{"compound": "O vacancy in amorphous In–Zn–O with a cation ratio In:Zn of 1:5", "system": "number of atoms: 150, sample index: 1, Fermi level: CBM, reference: ½O2", "method": "HSE06 (relaxed in HSE06)", "remark": "a learned potential made the glass; not checked against measurements; corrected for the glass's own relaxation", "E_f + Em (lowest formation energy, long-range migration barrier), q = +2 [eV]": 3.00}